Task: estimate the PET-OMat-S+D3(BJ) (machine-learned potential) result for Al6As5Sb (space group Pmm2) (remark: without LO-TO splitting).
Answer: top zone-centre optical mode 383 cm-1

Q: What does PET-OMat-S (machine-learned potential) give for BaZnAg3 (space group I4mm)?
A: The bulk modulus B is 47 GPa.